Task: estimate the MACE-MPA-0 (machine-learned potential) result for a neutral Fe-on-Ga antisite (next to 4 Fe and 8 Rh) in FeRh4AuGa2 (P4/mmm) (32-atom cell, from the pure elements).
Answer: defect formation energy 1.6 eV

Q: What does PET-OMat-S (machine-learned potential) give for Ga at the Co position in tetragonal FeCoHfSi₂ (I4̄m2) (substitution level 1/5)?
A: The substitution energy is 1.9 eV.

Q: What does DFT-r2SCAN give for W at the Mo position (site 2 of 2) in orthorhombic Mo₂Ir₅Pt (Amm2) (substitution level 1/8)?
A: The substitution energy is 0.0 eV.

Q: What does DFT-PBEsol give for orthorhombic TiW₂NbO₈(010) (Cmm2) (thickness t = 10.3 Å)?
A: The work function is 4.3 eV.

Task: estimate the DFT-r2SCAN result for C at the N position (site 2 of 4) in tetragonal Ga₆AlN₇ (I4̄m2) (doped with 14.3% carbon).
Answer: lattice constant a 3.152 Å, lattice constant c 32.16 Å, mean distance from the doped site to its 4 nearest neighbours 2.029 Å and change in volume per atom 1.570 %

Task: estimate the DFT-r2SCAN result for Hf at the Zr position in tetragonal ScZrAl (I4mm) (substitution level 1/9).
Answer: lattice constant a 3.183 Å, lattice constant c 12.38 Å, mean distance from the doped site to its 12 nearest neighbours 3.101 Å and change in volume per atom -0.267 %

Task: estimate the mBEEF result for a neutral K-site vacancy (13-fold site) in orthorhombic K₅AgO₂Cl₂ (Cmmm) (30-atom cell, chemical potentials of the pure elements) (remark: doubtful: it includes the strain energy of another functional's geometry).
Answer: defect formation energy 2.4 eV

Task: estimate the DFT-PBEsol result for the (110) surface of PdAl4Si (I41/amd) (10.5 Å film) (remark: doubtful).
Answer: density of states within about 0.2 eV of the Fermi level 0.363 states/eV per atom

Q: What does PET-MAD-S 1.6 (machine-learned potential) give for a neutral Ta-on-W antisite in Ta2WMoC4 (P3m1) (32-atom cell, from the pure elements)?
A: The defect formation energy is -0.2 eV.

Task: estimate the TASK result for a sheet of ZrS2I2 (C2/m) (1 layer).
Answer: ionization energy 6.4 eV

Q: What does DFT-r2SCAN give for orthorhombic Ba₄ZnO(100) (Cmcm) (thickness t = 10.2 Å)?
A: The work function is 2.2 eV.

Task: estimate the TM result for a neutral K vacancy (next to 4 K and 6 Tl) in KTl (Cmce) (24-atom cell).
Answer: net spin moment of the cell 0.938 μB and largest spin moment on one atom 0.040 μB

Q: What does DFT-HSE06 give for Mn at the Au position in tetragonal Co₂AuS₄ (I4₁/amd) (substitution level 1/4)?
A: The density of states within about 0.4 eV of the Fermi level is 0.250 states/eV per atom, the spin polarisation near the Fermi level is 10.84 %, the net spin moment of the cell is 4.194 μB and the largest spin moment on one atom is 4.218 μB.

Task: estimate the DFT-HSE06 result for Zn at the In position (next to 2 As and 2 P) in tetragonal In₃Ga₂P₄As (I4̄m2) (substitution level 1/9) (remark: doubtful: it includes the strain energy of another functional's geometry).
Answer: substitution energy 0.8 eV

Q: What does N12 give for Au at the Ca position in post-titanite CaGe₂O₅ (substitution level 1/4) (remark: doubtful: it includes the strain energy of another functional's geometry)?
A: The substitution energy is 8.7 eV.

Task: estimate the DFT (LDA) result for the (11-20) surface of Ga3Al2N2As3 (R3m) (7.3 Å film).
Answer: calculated band gap 1.1 eV